Computed values

| formula | space group | case | theory | remark | result |
|---|---|---|---|---|---|
| periodic bulk crystal of CuCl2 | C2/m | etch reaction CuCl2(s) + 2 HCOOH(g) → Cu(HCOO)2(g) + 2 HCl(g) | r2SCAN+rVV10 | - | overall reaction energy per atom removed 2.16 eV |
| fluorinated monoclinic HfO2(001), with 7.6 bridging F per nm² | - | etch step *HfF2 + HCl(g) → *HfF2-Cl + H (on 1 O) (HCl splitting its H-Cl bond), surface unit cell of 1.06 nm² | r2SCAN+rVV10 | the surface is metastable, as it has a lower form | length of the new Hf-Cl bond in the product 2.43 Å |
| H interstitial near the Al2O3/4H-SiC(0001) interface | - | 3.7 Å into the amorphous Al2O3 from interface 1, the Si face, (0001), of 4H-SiC against Al2O3, bonded to 1 O at charge +1, bonded to 2 Al at charge -1, Fermi level at the VBM of 4H-SiC, against H2 molecules | HSE06 | one site in one model; its depth differs with its charge; not checked against measurements | formation energy (charge +1) -1.72 eV; formation energy (charge -1) 2.79 eV |
| O vacancy near the interface of SiO2 on the (0001) and (000-1) faces of 4H-SiC | - | 5.2 Å into the amorphous SiO2 from interface 1, the Si face, (0001), of 4H-SiC against SiO2, total charge 0, reaction: Si-Si + HF → Si-F + H-Si | r2SCAN | one path at one site in one model; not checked against measurements | energy of the initial state relative to the neutral site alone and HF in the gas -0.26 eV; energy of the transition state relative to the neutral site alone and HF in the gas 1.19 eV; energy of the final state relative to the neutral site alone and HF in the gas -2.58 eV |